| crystal | space group | functional | result |
|---|---|---|---|
| Be6N8Si3 | No. 115 | DFT-PBE | formation energy -0.5 eV/atom |
| Mo8U | No. 148 | DFT-PBE | density 11.49 g/cm³; energy above competing phases 51 meV/atom; cohesive energy 6.26 eV/atom; states at Fermi level 0.71 per eV per atom |